Calculated properties

LDA predicts that Ga2ZnCoSr [No. 123] has a volume of 18.6 Å³/atom. r²SCAN+D3(BJ) gives Cu2TeBr6 [R-3] (remark: doubtful) a hole mass (harmonic mean over directions) of 2.099 m_e. r²SCAN predicts that AuAgCa2As2 [No. 38] has an energy relative to the P-6m2 order of 2.870 meV/atom. HISS gives AuScHg [No. 189] a density of states within about 0.4 eV of the Fermi level of 0.508 states/eV per atom, a shear modulus (Hill average) of 39.68 GPa, a Young's modulus (Hill average) of 105.6 GPa, an elastic constant C11 of 180.7 GPa, an elastic constant C12 of 97.14 GPa and an elastic constant C13 of 74.95 GPa. HSE06 gives Ru2LaSrGe2 [No. 99] (shear strain of +6.75% between the [100] and [001] directions) a density of states within about 0.2 eV of the Fermi level of 0.575 states/eV per atom, an energy relative to the unstrained cell of 8.726 meV/atom and a shear stress of 1.772 GPa. PBEsol gives ZnRh2Np2 [No. 127] an energy of formation of -0.03 eV/atom. r²SCAN predicts that CsKI2O6 [Pm] (+1.5% biaxial strain in the (001) plane, other dimensions held) has a hole mass (harmonic mean over directions) of 0.911 m_e, an energy relative to the unstrained cell of 1.140 meV/atom and a mean in-plane stress, positive in tension of 0.900 GPa. vdW-DF-cx gives SbOBr [No. 129] (+4.5% biaxial strain parallel to (001), zero out-of-plane strain) (remark: doubtful: it relaxed to a cell whose proportions differ from the given one's by over 8%) a calculated band gap of 1.09 eV. PBEsol predicts that NbGe2 [No. 62] has a density of states within about 0.4 eV of the Fermi level of 0.561 states/eV per atom, a shear modulus (Hill average) of 89.82 GPa, a Young's modulus (Hill average) of 224.1 GPa, a Poisson's ratio (Hill average) of 0.248, a longitudinal speed of sound in a polycrystal of 5.823 km/s and a transverse speed of sound in a polycrystal of 3.373 km/s. HSE06 predicts that As2SO5 [No. 8] (P = 5 GPa) has a calculated smallest direct gap of 4.146 eV. PBEsol+DMFT predicts that D019 Fe3Ga [P63/mmc] (-2% biaxial strain in the (0001) plane) has a largest lasting moment of a d shell in the paramagnet of 1.370 μB, a largest instantaneous moment of a d shell of 2.133 μB and a mass enhancement of the quasiparticles of 3.503. rev-vdW-DF2 predicts that PbLa2I2 [No. 166] has an elastic constant C33 of 25.85 GPa, an elastic constant C44 of 9.39 GPa and a Poisson's ratio (Hill average) of 0.269.